Calculated properties

Calculations on Lu on Hf's site next to N on O's site in monoclinic HfO2 (P21/c) with PBE0 (remark: the host may rearrange around Lu_Hf–N_O(+2); the host may rearrange around N_O(+3)) yield an E_bind for (Lu_Hf–N_O)²⁺ from Lu_Hf⁻ + N_O³⁺ (positive if bound) of 1.04 eV.